ScFeCo2C (P4/mmm) / DFT-r2SCAN / energy of formation: -0.12 eV per atom
Ca8NiAg2 (C2/m) / DFT-r2SCAN / energy of formation: -0.09 eV per atom
Na3PtRh3O8 (R-3m) / DFT-r2SCAN / energy of formation: -1.22 eV per atom
Fe2NiGa (I4/mmm) / DFT-r2SCAN / energy of formation: -0.14 eV per atom